Simulation summary

1. hydrogenated amorphous silicon carbonitride (SiCN:H) with 39% H (modelled as Si36N22C28H54), reaction Si-H + NH3 → Si-NH2 + H2 of one molecule with one Si-H bond, at one 1.5 Å bond picked for a low transition state, with the attacked Si bonded to 2 H, 1 N and 1 C, and the leaving H to 1 Si, at the transition state: r²SCAN+rVV10 (remark: the glass is a bond-switching model; the highest of 2 saddles) imaginary frequency ωi of the unstable mode in an otherwise rigid glass 155 cm^-1, distance of the departing hydrogen atom from the attacked silicon atom 2.15 angstrom, d(Si–N) between the attacked atom and the N from the molecule 1.90 angstrom, distance between the N of the molecule and the transferred H 1.02 angstrom, d(H_leaving–H_transferred) 2.33 angstrom